[rev-vdW-DF2] SiH₃CH₃ on Si-terminated tetragonal MoSi₂(112) with 14.5 preadsorbed F atoms per nm², slab cell with a surface area of 1.24 nm² (remark: the surface itself rearranges; the layer has a lower arrangement that the search missed; may include a further rebuilding of the surface): Bader charge on the adsorbate (net) = 0.03 e, ΔΦ_ads = 0.04 eV, harmonic ν_max of the adsorbate = 3026 cm^-1
[rev-vdW-DF2] OC(O)CC(O)CF₂O/Cu(111): Bader charge on the adsorbate (net) = -2.08 e, adsorbate-induced work function change, one adsorbate per 1.41 nm² = 1.03 eV, harmonic ν_max of the adsorbate = 1680 cm^-1
[r2SCAN+rVV10] SiMe3(OMe) adsorbed on α-cristobalite SiO2(101) with 2.4 OSiMe3 and 2.4 OH per nm², adsorbed without dissociation, 0.61/nm² (remark: distant slab atoms move, so it may depend on the cell's size; one of several forms of this termination): Bader charge on the adsorbate (net, positive for electron loss) = 0.03 e, shift in the local vacuum level above the surface upon adsorption = -0.24 eV
[rev-vdW-DF2] CH₃NHCH on Ni-terminated delta-Ni₂Si(100) (axes b < a < c): Bader charge on the adsorbate (net) = -0.54 e, adsorbate-induced work function change, one adsorbate per 1.05 nm² = -0.97 eV, harmonic ν_max of the adsorbate = 3213 cm^-1
[r2SCAN+rVV10] hexafluorobutadiene adsorbed on a free monolayer of h-BN, adsorbed without dissociation, 0.74/nm²: Bader charge on the adsorbate (net, positive for electron loss) = -0.03 e, shift in the local vacuum level above the surface upon adsorption = -0.04 eV
[rev-vdW-DF2] RuO(PhEt) adsorbed on Ru(0001), PhEt: ethylbenzene: Bader charge on the adsorbate (net) = -0.37 e, adsorbate-induced work function change, one adsorbate per 1.59 nm² = -1.02 eV, harmonic ν_max of the adsorbate = 3105 cm^-1
[r2SCAN+rVV10] WF₆(ads) on clean Mo(110), adsorbed without dissociation, 0.89/nm² (remark: partly dissociated, with a bond stretched by over 18%; at best metastable, as a reacted form is lower in r2SCAN+rVV10): Bader charge on the adsorbate (net, positive for electron loss) = -1.96 e, change in work function on adsorption (ΔΦ) = 0.73 eV
[r2SCAN+rVV10] benzotriazole adsorbed on β-Si3N4(0001) with 6.0 F and 6.0 NH per nm², adsorbed without dissociation, 0.67/nm²: Bader charge on the adsorbate (net, positive for electron loss) = 0.05 e, shift in the local vacuum level above the surface upon adsorption = -0.66 eV
[r2SCAN+rVV10] CH4 adsorbed on a free monolayer of MoS2, with one top S in 16 missing, coverage 0.72 per nm², intact: Bader charge on the adsorbate (net, positive for electron loss) = -0.01 e, shift in the local vacuum level above the surface upon adsorption = -0.01 eV
[rev-vdW-DF2] cyclo[C(CH2CH3)CH2CH2CHCH] adsorbed on Ru/Si-terminated CsCl-type RuSi(110): Bader charge on the adsorbate (net) = -0.24 e, adsorbate-induced work function change, one adsorbate per 0.97 nm² = -0.97 eV, harmonic ν_max of the adsorbate = 3020 cm^-1
[r2SCAN+rVV10] aniline adsorbed on Si(111), with one Cl on each top Si atom, adsorbed without dissociation, 0.87/nm²: Bader charge on the adsorbate (net, positive for electron loss) = 0.03 e, shift in the local vacuum level above the surface upon adsorption = 0.27 eV
[rev-vdW-DF2] BHOC(CH₃)(CHC(CH₃)(O)) on Rh(211) (remark: a bond is so stretched that an adsorbate may be little more than its pieces; some starts fell apart, so it may be short-lived): Bader charge on the adsorbate (net) = -0.39 e, adsorbate-induced work function change, one adsorbate per 1.07 nm² = -0.40 eV, harmonic ν_max of the adsorbate = 3035 cm^-1
[r2SCAN+rVV10] CHF₃ on 4H-SiC(0001) terminated by one H atom per surface Si atom, adsorbed without dissociation, 1.02/nm²: Bader charge on the adsorbate (net, positive for electron loss) = -0.02 e, shift in the local vacuum level above the surface upon adsorption = 0.31 eV
[rev-vdW-DF2] SiH₂F(ads) on Mo₃Si(110) with Si termination: Bader charge on the adsorbate (net) = -0.34 e, adsorbate-induced work function change, one adsorbate per 1.35 nm² = 0.33 eV, harmonic ν_max of the adsorbate = 2086 cm^-1
[rev-vdW-DF2] atomic Ir adsorbed on Ir(111) precovered with 7.8 CO per nm², 1.03 nm² cell: Bader charge on the adsorbate (net) = 0.26 e, ΔΦ_ads = -0.01 eV, harmonic ν_max of the adsorbate = 192 cm^-1
[r2SCAN+rVV10] MeSH adsorbed on bare Ge(100), with buckled dimers (p(2×2)), adsorbed without dissociation, 0.78/nm²: Bader charge on the adsorbate (net, positive for electron loss) = 0.14 e, shift in the local vacuum level above the surface upon adsorption = -0.54 eV
[rev-vdW-DF2] Cu(CH3CH(CH2)CH3) adsorbed on Al-terminated θ-CuAl2(001): Bader charge on the adsorbate (net) = -0.80 e, adsorbate-induced work function change, one adsorbate per 1.46 nm² = 0.12 eV, harmonic ν_max of the adsorbate = 2997 cm^-1
[rev-vdW-DF2] CH3CH2O adsorbed on Ni(111): Bader charge on the adsorbate (net) = -0.49 e, adsorbate-induced work function change, one adsorbate per 0.85 nm² = -0.79 eV, harmonic ν_max of the adsorbate = 3011 cm^-1
[rev-vdW-DF2] W(CH₃)₃(CH)/W(110): Bader charge on the adsorbate (net) = -1.12 e, adsorbate-induced work function change, one adsorbate per 1.14 nm² = -0.60 eV, harmonic ν_max of the adsorbate = 3006 cm^-1
[r2SCAN+rVV10] EtCOOH adsorbed on bare NiSi(010), in the setting Pnma, whose b is the shortest axis, adsorbed without dissociation, 0.89/nm² (remark: the thin slab distorts; the surface is metastable, as it has a lower form; at best metastable, as a reacted form is lower in r2SCAN+rVV10; a bond of the surface opens): Bader charge on the adsorbate (net, positive for electron loss) = -1.43 e, change in work function on adsorption (ΔΦ) = -0.26 eV
[rev-vdW-DF2] Al(CH₃)₂ClF(ads) on Al₃Ta(110) with Al termination: Bader charge on the adsorbate (net) = -0.98 e, adsorbate-induced work function change, one adsorbate per 1.4 nm² = 0.30 eV, harmonic ν_max of the adsorbate = 3006 cm^-1
[r2SCAN+rVV10] pyrrole adsorbed on bare α-MoO3(010), adsorbed without dissociation, 0.77/nm² (remark: the gap nearly closes, so it's sensitive to the cell and method): Bader charge on the adsorbate (net, positive for electron loss) = 0.34 e, shift in the local vacuum level above the surface upon adsorption = -0.79 eV, adsorbate spin magnetic moment from Hirshfeld partitioning (absolute value) = 0.32 Bohr magnetons
[rev-vdW-DF2] atomic Si adsorbed on Si-terminated C54-TiSi2(111) (remark: the surface itself rearranges): Bader charge on the adsorbate (net) = -0.19 e, adsorbate-induced work function change, one adsorbate per 1.36 nm² = 0.07 eV, harmonic ν_max of the adsorbate = 314 cm^-1
[r2SCAN+rVV10] adsorbed WF₆ on a hydroxylated monoclinic HfO₂(1̄11) slab with 2.3 terminal OH, 2.3 bridging OH and 2.3 H₂O per square nanometre, adsorbed without dissociation, 0.76/nm² (remark: a bond of the surface opens): Bader charge on the adsorbate (net, positive for electron loss) = -0.54 e, shift in the local vacuum level above the surface upon adsorption = 0.59 eV